- tetragonal BaCaF (barium calcium fluoride) [P4/nmm]: r²SCAN+rVV10 electrons per atom (filled shells, Ba 5p) 6.0, band centre from the Fermi level (filled shells, Ba 5p) -14.66 eV, electrons per atom (filled shells, F 2p) 5.8, band centre from the Fermi level (filled shells, F 2p) -8.31 eV
- orthorhombic NiTe₂O₅ [Pnma]: r²SCAN+U electrons per atom (filled shells, Ni 3d) 8.2, band centre from the valence band top (filled shells, Ni 3d) -2.68 eV, electrons per atom (filled shells, Te 5s) 1.4, band centre from the valence band top (filled shells, Te 5s) -8.26 eV, electrons per atom (filled shells, Te 5p) 1.9, band centre from the valence band top (filled shells, Te 5p) -4.54 eV
- rhombohedral LaPdO₃ (lanthanum palladium oxide) [R3̄c]: r²SCAN electrons per atom (filled shells, La 5d) 1.1, band centre from the Fermi level (filled shells, La 5d) -4.20 eV, electrons per atom (filled shells, La 4f) 0.2, band centre from the Fermi level (filled shells, La 4f) -3.33 eV, electrons per atom (filled shells, Pd 4d) 8.2, band centre from the Fermi level (filled shells, Pd 4d) -3.77 eV
- monoclinic Rb₂TbErTe₄ (rubidium terbium erbium telluride) [P2/m]: r²SCAN+rVV10 electrons per atom (filled shells, Rb 4p) 6.0, band centre from the valence band top (filled shells, Rb 4p) -11.24 eV, electrons per atom (filled shells, Tb 5d) 1.8, electrons per atom (filled shells, Er 5d) 1.8, electrons per atom (filled shells, Te 5s) 1.7, band centre from the valence band top (filled shells, Te 5s) -10.11 eV
- monoclinic Be₂InO₆P [C2/c]: r²SCAN electrons per atom (filled shells, O 2p) 5.0, band centre from the valence band top (filled shells, O 2p) -2.73 eV
- rhombohedral Ca-Zn-In compound Ca₃Zn₈In [R3m]: r²SCAN electrons per atom (filled shells, Zn 3d) 10, band centre from the Fermi level (filled shells, Zn 3d) -7.55 eV, electrons per atom (filled shells, In 5s) 1.7, band centre from the Fermi level (filled shells, In 5s) -5.51 eV, electrons per atom (filled shells, In 5p) 3.3, band centre from the Fermi level (filled shells, In 5p) -2.91 eV
- tetragonal ordered SrCu₂Sb₀.₅As₁.₅ [P4̄m2]: r²SCAN electrons per atom (filled shells, As 4s) 1.8, band centre from the Fermi level (filled shells, As 4s) -11.15 eV, electrons per atom (filled shells, As 4p) 4.3, band centre from the Fermi level (filled shells, As 4p) -3.30 eV
- Cu2ZrTe2Se [C2/m]: r²SCAN electrons per atom (filled shells, Te 5p) 4.5, band centre from the Fermi level (filled shells, Te 5p) -3.36 eV, electrons per atom (filled shells, Se 4p) 4.6, band centre from the Fermi level (filled shells, Se 4p) -3.56 eV
- tetragonal Ac₂ONI [I4̄m2]: r²SCAN+rVV10 electrons per atom (filled shells, Ac 6d) 1.4, band centre from the valence band top (filled shells, Ac 6d) -2.77 eV, electrons per atom (filled shells, Ac 5f) 0.4, band centre from the valence band top (filled shells, Ac 5f) -2.37 eV, electrons per atom (filled shells, O 2p) 4.6, band centre from the valence band top (filled shells, O 2p) -3.30 eV
- orthorhombic Ba₂SiS₄ [Ama2]: r²SCAN+rVV10 electrons per atom (filled shells, Ba 5p) 6.0, band centre from the valence band top (filled shells, Ba 5p) -11.73 eV, electrons per atom (filled shells, Si 3p) 2.2, electrons per atom (filled shells, S 3p) 5.1, band centre from the valence band top (filled shells, S 3p) -1.46 eV
- tetragonal Rh-In compound Rh₈In [I4/mmm]: r²SCAN electrons per atom (filled shells, Rh 4d) 8.2, band centre from the Fermi level (filled shells, Rh 4d) -2.87 eV, electrons per atom (filled shells, In 5s) 1.1, band centre from the Fermi level (filled shells, In 5s) -6.88 eV, electrons per atom (filled shells, In 5p) 2.2, band centre from the Fermi level (filled shells, In 5p) -3.81 eV
- triclinic AuGe₁₂Si₁₆P₃ [P1]: r²SCAN electrons per atom (filled shells, Si 3p) 2.7, band centre from the valence band top (filled shells, Si 3p) -4.34 eV, electrons per atom (filled shells, P 3p) 3.5, band centre from the valence band top (filled shells, P 3p) -5.07 eV